DFT results

When a neutral La interstitial (La_i) in La9ScSn2 (space group P4/mmm, tetragonal) (24-site supercell, all Δμ = 0 relative to the elemental phases) is calculated with GGA-PBEsol, the formation energy is 1.65 eV.